{"formula": "Zr2Rh", "sg": "I4/mcm", "case": "(101) surface, 10.5 Å film", "xc": "PBEsol", "surface energy [J/m²]": 1.94}
{"formula": "SnSiO₄", "sg": "Pc, #7", "case": "(010) surface plane, 10.7 Å film", "xc": "PBEsol", "surface energy [J/m²]": 0.75}
{"formula": "InAlCTe", "sg": "R3m, #160", "case": "(11-20) surface plane, 7.1 Å film", "xc": "PBEsol", "surface energy [J/m²]": 0.43}
{"formula": "SnPtTe₄", "sg": "C2/m, #12", "case": "(100) surface plane, 10.9 Å film", "xc": "PBEsol", "surface energy [J/m²]": 0.13}
{"formula": "D03-ordered Fe₃Al", "case": "(110) surface plane, 4.1 Å film", "xc": "PET-OMat-S (machine-learned potential)", "surface energy [J/m²]": 2.08}
{"formula": "15R-ZnS", "case": "(11-20) surface plane, 7.7 Å film", "xc": "Stillinger-Weber (force field)", "surface energy [J/m²]": 1.19}
{"formula": "SiC₂", "sg": "P-3m1, #164", "case": "(11-20) surface plane, 5.8 Å film", "xc": "PBEsol", "surface energy [J/m²]": 1.54}
{"formula": "MnPd₄Zn", "sg": "P2₁/m, #11", "case": "(010) surface plane, 8.3 Å film", "xc": "PBE", "remark": "not the ground state", "surface energy [J/m²]": 1.39}
{"formula": "WMo₂N₃", "sg": "P-6m2, #187", "case": "(11-20) surface plane, 5.7 Å film", "xc": "PBE", "remark": "doubtful: it includes the strain energy of another functional's geometry", "surface energy [J/m²]": 1.81}
{"formula": "Ti₂GaAl", "sg": "P4/mmm, #123", "case": "(110) surface plane, 6.0 Å film", "xc": "PBE", "surface energy [J/m²]": 1.59}
{"formula": "HfZrAl₆", "sg": "I4mm, #107", "case": "(100) surface plane, 9.9 Å film", "xc": "PET-OMat-S (machine-learned potential)", "surface energy [J/m²]": 1.61}
{"formula": "In₄GaAs₂Sb₃", "sg": "R3m, #160", "case": "(11-20) surface plane, 9.0 Å film", "xc": "revPBE+D3(BJ)", "remark": "doubtful: it includes the strain energy of another functional's geometry", "surface energy [J/m²]": 0.56}
{"formula": "marcasite FeTe₂", "sg": "Pnnm, #58", "case": "(001) surface plane, 7.8 Å film", "xc": "vdW-DF-cx", "remark": "doubtful: it includes the strain energy of another functional's geometry", "surface energy [J/m²]": 1.32}
{"formula": "LiNiO₂", "sg": "I4₁/amd, #141", "case": "(001) surface plane, 6.3 Å film", "xc": "MACE-MPA-0 (machine-learned potential)", "surface energy [J/m²]": 1.22}
{"formula": "Co₂GeSi", "sg": "P2₁, #4", "case": "(001) surface plane, 13.4 Å film", "xc": "PBE", "remark": "doubtful: it includes the strain energy of another functional's geometry", "surface energy [J/m²]": 1.82}
{"formula": "TiAl", "sg": "C2/m, #12", "case": "(010) surface plane, 10.2 Å film", "xc": "PBEsol", "surface energy [J/m²]": 2.03}
{"formula": "GdScSi2", "sg": "Amm2", "case": "(010) surface, 8.3 Å film", "xc": "PBE", "surface energy [J/m²]": 1.58}
{"formula": "Al₂Se₃", "sg": "Cc, #9", "case": "(010) surface plane, 13.4 Å film", "xc": "r2SCAN", "surface energy [J/m²]": 0.47}
{"formula": "alpha-quartz GeO₂", "sg": "P3₂21, #154", "case": "(0001) surface plane, 7.6 Å film", "xc": "PBE+D3", "remark": "doubtful: it includes the strain energy of another functional's geometry", "surface energy [J/m²]": 0.96}
{"formula": "PtNi₂", "sg": "Immm, #71", "case": "(100) surface plane, 5.3 Å film", "xc": "PBEsol", "remark": "doubtful: it includes the strain energy of another functional's geometry", "surface energy [J/m²]": 2.49}
{"formula": "NiAuSn₂", "sg": "P-3m1, #164", "case": "(11-20) surface plane, 8.4 Å film", "xc": "r2SCAN", "remark": "doubtful: it includes the strain energy of another functional's geometry", "surface energy [J/m²]": 1.03}
{"formula": "Zn₅S₂Te₃", "sg": "R3m, #160", "case": "(11-20) surface plane, 4.1 Å film", "xc": "r2SCAN", "surface energy [J/m²]": 0.22}
{"formula": "cubic Ag₂O", "case": "(111) surface plane, 10.9 Å film", "xc": "PET-OMat-S (machine-learned potential)", "surface energy [J/m²]": 0.47}
{"formula": "Sc2Ni2Sn", "sg": "P4/mbm", "case": "(100) surface, 10.7 Å film", "xc": "PW91", "remark": "doubtful: it includes the strain energy of another functional's geometry", "surface energy [J/m²]": 1.55}